Simulation summary

bare tetragonal SrTiO3(001), SrO-ended, ordered monolayer of the carboxylic acid C13H26O2 (R-COOH → RCOO* + H*, R = dodecyl, H* on a surface anion), 3.3 molecules per nm², 1 per cell by optB88-vdW on rev-vdW-DF2 geometries (remark: this kind of calculation missed its lab check; such changes were mostly too negative) → work function change upon coating (vacuum level shift, no band bending) 1.52 eV